Compound; Symmetry; Case; Functional; Remark; Result
Ti2MoAlN2; Imm2, orthorhombic; under 4 GPa; r2SCAN; -; volume 12 Å³ per atom
Eu2Bi3; Immm; -; PBEsol; -; "density 9.707 g/cm³; mean distance to the nearest neighbour 3.265 Å; lattice constant a 4.439 Å; lattice constant b 7.990 Å; lattice constant c 8.979 Å; mean distance from the Eu site to its 8 nearest neighbours 3.391 Å"
AgN2Te; P-1, triclinic; -; r2SCAN+D3(BJ); -; highest zone-centre vibration of the computed cell 2400 cm⁻¹
NbTi3Ge2; I4mm, tetragonal; -; PBEsol; -; theoretical band gap 0.0 eV
Y2S2BrI; Pmm2, orthorhombic; lattice fixed to that of Sc2S2BrI; r2SCAN0; -; theoretical band gap 3.8 eV
HfZr2Zn3; P4/mmm, tetragonal; -; r2SCAN; -; volume 18 Å³ per atom
SnWO5; Cm, monoclinic; -; r2SCAN; doubtful; hole mass (harmonic mean over directions) 2.616 m_e
CsAuCdSe2; Cmme; -; PET-OMAD-S (machine-learned potential); -; volume 30 Å³ per atom